Simulation summary

Calculations on the neutral N vacancy (site 3 of 3) in zirconium niobium nitride ZrNb5N6 (P-6m2, No. 187) (48 atoms per supercell) with PBEsol yield a density of states within about 0.4 eV of the Fermi level of 0.320 states/eV per atom. With HSE06, we obtain for the (100) surface of BaMgPtGe2 (I-4m2) (4.4 Å film) a calculated band gap of 0.00 eV. Calculations on the V4AlC2P (11-20) surface (P-6m2, No. 187) (film thickness 5.9 Å) with SevenNet-l3i5 (machine-learned potential) yield a surface energy of 2.51 J/m2. With HSE06, we obtain for BaScCuSe3 (P21/m) a calculated band gap of 1.31 eV. Calculations on a neutral Sn vacancy in Ti2ZnSn (P4/mmm) (32-atom cell, from the pure elements) with LDA (remark: doubtful: it includes the strain energy of another functional's geometry) yield a formation energy of 3.40 eV. With r²SCAN, we obtain for Ba incorporated on the Ca sublattice in strontium calcium tantalum oxide Sr2CaTaO6 (P2_1/c, No. 14) (sublattice concentration 1/4) a density of states within about 0.4 eV of the Fermi level of 0.799 states/eV per atom. With HSE06, we obtain for Pd incorporated on the Nb sublattice in niobium selenide Nb3Se4 (P6_3/m, No. 176) (sublattice concentration 1/12) a substitution energy of 1.80 eV. With PBEsol, we obtain for a neutral interstitial O atom in Rh-Cu-Ag-Al compound Rh2CuAgAl8 (P-1, No. 2) (24 atoms per supercell) a density of states within about 0.4 eV of the Fermi level of 0.261 states/eV per atom. With PBEsol, we obtain for La8P8Se7S (Pm, No. 6) a hole mass (harmonic mean over directions) of 4.869 m_e and an energy of mixing from LaPS and LaPSe in the Pnma structure of 6.324 meV/atom. Calculations on the (110) surface of Ag4Zn (C2/m) (10.2 Å film) with r²SCAN yield a work function of 4.06 eV. With PBEsol, we obtain for S substituting for O (site 1 of 2) in YGe2TaO8 (I-4m2) (3.12% S) a median energy of the optical transitions of 7.777 eV. Calculations on the (100) face of Ca-Mg-Cu compound CaMgCu (P4/nmm, No. 129) (film thickness 12.7 Å) with HSE06 yield a calculated band gap of 0.00 eV. With rigid-ion Morse (force field), we obtain for Mg2Zn2SiGeO8 (Cm) a transverse speed of sound in a polycrystal of 2.434 km/s and an elastic Debye temperature of 361.5 K. With r²SCAN, we obtain for the 3C-silver (311) surface (film thickness 15.9 Å) a calculated band gap of 0.00 eV. Experiment gives bulk Ag (Fm-3m) a band gap of 0 eV (a metal, no gap). Calculations on the Pt-Ni-Al compound Pt3NiAl5 (P3m1, No. 156) with PBEsol yield a density of states within about 0.4 eV of the Fermi level of 0.532 states/eV per atom. With SCAN+rVV10, we obtain for Ni incorporated on the Rh sublattice in RhTe6I3 (R-3c, No. 167) (sublattice concentration 1/4) a net spin moment of the cell of 1.002 μB and a largest spin moment on one atom of 0.872 μB. Calculations on Mn incorporated on the Ti sublattice in titanium niobium silicide Ti2NbSi2 (P4/mbm, No. 127) (sublattice concentration 1/12) with r²SCAN yield a substitution energy of 1.66 eV. With PET-OMat-S+D3(BJ) (machine-learned potential), we obtain for BeCdSi2P4 (I-4) a formation energy of -0.25 eV/atom. With PET-MAD-S 1.6 (machine-learned potential), we obtain for the Ba-Ga-Bi compound Ba6GaBi2 (P-62m, No. 189) a volume of 43.5 Å³/atom. Calculations on magnesium orthosilicate (Mg2SiO4) (Cmc2_1, No. 36) with HSEsol yield a calculated widest gap near the Fermi level of 6.939 eV and a calculated gap between filled and empty levels of 6.939 eV. Experimentally, Mg2SiO4 (forsterite, Pnma) has a band gap of 7.8 eV. With LDA, we obtain for a neutral native Ta interstitial in potassium tantalum lead oxide K3Ta2PbO9 (P-3m1, No. 164) (30 atoms per supercell) a density of states within about 0.4 eV of the Fermi level of 0.081 states/eV per atom. Calculations on RbMgSbBr6 (P312, No. 149) with SOGGA (remark: doubtful: it includes the strain energy of another functional's geometry) yield a formation energy of -1.29 eV/atom. With LDA, we obtain for a two-dimensional (2D) nanosheet of Li2H6PtO6 (P-3, No. 147) (1 layer thick) an electron affinity of 1.83 eV. Calculations on ScInBiO2 (I4mm) with MACE-MPA-0 (machine-learned potential) yield an energy of mixing from Sc2BiO2 and In2BiO2 in the I4/mmm structure of 24.88 meV/atom. Calculations on the Ti-Cr compound Ti2Cr (I4/mmm, No. 139) with BLYP (remark: doubtful: it includes the strain energy of another functional's geometry) yield a formation energy of 0.03 eV/atom. With PBEsol, we obtain for the (010) face of chromium nitride Cr4N (Fdd2, No. 43) (film thickness 6.9 Å) a density of states within about 0.2 eV of the Fermi level of 1.004 states/eV per atom. Calculations on the neutral Al vacancy (next to 4 Al, 2 Ir and 6 Pt) in Ir-Pt-Al compound IrPt2Al3 (I4/mmm, No. 139) (24 atoms per supercell) with r²SCAN+D3(BJ)+SOC yield a density of states within about 0.4 eV of the Fermi level of 0.217 states/eV per atom. With PBEsol+D3(BJ), we obtain for a sheet of GaAl2Te3 (C2/m) (2 layers) a calculated smallest direct gap of 1.424 eV. With r²SCAN, we obtain for the CrCo2Ge Heusler alloy (110) surface (film thickness 8.0 Å) a density of states within about 0.2 eV of the Fermi level of 0.749 states/eV per atom, a spin polarisation near the Fermi level of 57.32 % and a largest spin moment on one atom of 3.047 μB. Calculations on a two-dimensional (2D) nanosheet of CdCl2-type nickel dioxide (1 layer thick) with LDA yield an ionization potential of 8.35 eV. With r²SCAN, we obtain for the (110) face of Sc-Pt-Pd-In compound ScPtPdIn (F-43m, No. 216) (film thickness 9.2 Å) a mean distance to the nearest neighbour of 2.728 Å, a distance between the film's outermost nuclei of 7.252 Å and a shortest distance between two atoms of 2.664 Å. Calculations on the (100) surface of LaCoPO (P4/nmm) (5.8 Å film) with PET-OMat-S (machine-learned potential) yield a surface energy of 1.04 J/m2.